Calculated properties

optB88-vdW//rev-vdW-DF2 run on the reaction CF3C(O)2CHC(CF3)O* → CHC(CF3)O* + CF3C(O)O* on Rh(100) (remark: not checked against measurements) finished: reaction energy (each species adsorbed separately) = -0.93 eV
rev-vdW-DF2 run on N(CH3)2(ads) → CH3NCH2(ads) + H(ads) on Si-terminated Mo5Si3(110) (remark: not checked against measurements) finished: reaction energy (each species adsorbed separately) = -0.28 eV
r2SCAN+rVV10//rev-vdW-DF2 run on reaction Co(iPr-amd)2* → Co(CH3CH(CH3)NC(CH2)NCH(CH3)CH3)(iPr-amd)* + H* on Co/Si-terminated CoSi2(110), iPr-amd: N,N'-diisopropylacetamidinate (remark: this method puts whole depositions too far uphill; may be bound too weakly, as this method favours another spin) finished: reaction energy (each species adsorbed separately) = -0.34 eV
RPBE//r2SCAN+rVV10 run on bare InAs(110), etch step (*As)(*AsCl)(*Cl)2InCl → the surface without it + InCl3(g) (InCl3 leaving; once the site has reacted with 3 Cl2), 1.57 nm² cell (remark: not checked against measurements) finished: reaction energy (to the separated products) = -0.57 eV
RPBE//rev-vdW-DF2 run on reaction RuH(PF3)2* → RuH(PF3)* + PF3* on the Ru/Si termination of CsCl-type RuSi(110) precovered by Si at 12.3 per nm², 0.97 nm² cell (remark: this method puts whole depositions too far uphill; the surface itself rearranges) finished: reaction energy (each species adsorbed separately) = 0.46 eV
RPBE//rev-vdW-DF2 run on reaction IrO(EtCp)* → Ir(EtCp)* + O* on Ir(100) (remark: this method puts whole depositions too far uphill; an adsorbate's ring lies on the surface, and has nearly left its metal) finished: reaction energy (each species adsorbed separately) = -0.94 eV
r2SCAN+rVV10//rev-vdW-DF2 run on reaction H2* → 2 H* on Si-terminated PtSi(011) (axes b < a < c) precovered with 5.1 H per nm², 1.58 nm² cell (remark: not checked against measurements) finished: reaction energy (each species adsorbed separately) = 0.05 eV
RPBE//rev-vdW-DF2 run on the reaction SiH2Cl2* → SiHCl2* + H* on Co/Si-terminated CoSi(100) precovered with 4.3 PF3 per nm², 1.17 nm² cell (remark: not checked against measurements) finished: reaction energy (each species adsorbed separately) = 0.06 eV
r2SCAN on r2SCAN+rVV10 geometries run on non-crystalline As2Se3, reaction As-Se + HF → As-F + H-Se of one molecule with one As-Se bond, at one 2.4 Å bond picked as typical, with the attacked As bonded to 3 Se, and the leaving Se to 2 As at an angle of 100° to the bond (remark: the same calculation in r2SCAN+rVV10 missed its lab check on reaction energies; a learned potential made the glass) finished: reaction energy (from the free gas and the empty glass, negative if favourable) = 0.55 eV
optB88-vdW//rev-vdW-DF2 run on AlClI2(ads) → AlClI(ads) + I(ads) on Al-terminated NiAl(100) (remark: this method puts whole depositions too far uphill) finished: reaction energy (each species adsorbed separately) = -0.16 eV
RPBE//rev-vdW-DF2 run on the reaction C2H2* → CHC* + H* on Al/Ir-terminated IrAl(110) precovered with 15.6 Al per nm², 1.02 nm² cell (remark: not checked against measurements) finished: reaction energy (each species adsorbed separately) = 0.99 eV
optB88-vdW//rev-vdW-DF2 run on CH3NCH(ads) → CH3NC(ads) + H(ads) on the Ni(111) surface (remark: not checked against measurements) finished: reaction energy (each species adsorbed separately) = -0.19 eV